{"compound": "Fe2SiO4(PO4)", "space_group": "Pmma", "method": "r2SCAN+U", "modulus of rigidity [GPa]": 62, "Young's modulus [GPa]": 156}
{"compound": "hexagonal ErNi₄B(112̄2) surface", "space_group": "P6/mmm", "system": "no spin", "method": "r2SCAN meta-GGA", "surface energy per unit area [J/m2]": 2.19}
{"compound": "rhombohedral LuSc₃O₆", "space_group": "R3", "method": "r2SCAN meta-GGA", "ρ_calc [g/cm3]": 5.56, "decomposition energy (negative if stable) [meV per atom]": 43, "cohesive energy [eV/atom]": 7.16}
{"compound": "P3O7", "space_group": "Pnma", "system": "(100) surface", "method": "r2SCAN meta-GGA", "ionisation energy [eV]": 7.57}
{"compound": "orthorhombic Li₂B₃O₄N", "space_group": "Cmc2₁", "method": "r2SCAN meta-GGA", "bulk modulus [GPa]": 183}
{"compound": "Ir2WO6", "space_group": "P321", "system": "(10-11) surface", "method": "r2SCAN meta-GGA", "remark": "may be polar", "surface energy per unit area [J/m2]": 1.74}
{"compound": "orthorhombic B₁₄Se₅(001) surface", "space_group": "Cmcm", "method": "r2SCAN+rVV10", "remark": "may be polar", "surface energy per unit area [J/m2]": 0.92}
{"compound": "Sr2Lu2O5", "space_group": "P21/m", "method": "r2SCAN meta-GGA", "ρ_calc [g/cm3]": 7.55, "decomposition energy (negative if stable) [meV per atom]": 33, "cohesive energy [eV/atom]": 6.39}